Computed values

transition-state theory on ωB97M-V//r²SCAN+rVV10 (no better than guessing on published processes) predicts that the initial uptake of GeH4 with no inhibitor on Si(100)-(2×1), with one Cl on each dimer atom versus amorphous SiO2 with 4.1 OH per nm² (precursor at 10 Pa) (remark: r2SCAN+rVV10 missed its lab check on sticking probabilities; first steps on ideal surfaces, not a film's selectivity; one patch of a glass that a learned potential made; the limits are for a further step that takes 1 s or no time; the reference surface relaxed to a lower form; the slab has a lower form; this approach missed its lab check on selectivity; uptake on Cl-terminated Si is rough) has a lower bound on log10 of the uptake rate on chlorine-terminated silicon relative to SiO₂ at 400 °C of -4.8, a lower bound on log10 of the uptake rate on chlorine-terminated silicon relative to SiO₂ at 500 °C of -5.3, a lower bound on log10 of the uptake rate on chlorine-terminated silicon relative to SiO₂ at 600 °C of -6.2, an upper bound on log10 of the ratio of the uptake rate on Cl-terminated Si to that on SiO₂ at 400 °C of -0.3, an upper bound on log10 of the ratio of the uptake rate on Cl-terminated Si to that on SiO₂ at 500 °C of -0.1 and an upper bound on log10 of the ratio of the uptake rate on Cl-terminated Si to that on SiO₂ at 600 °C of -0.1.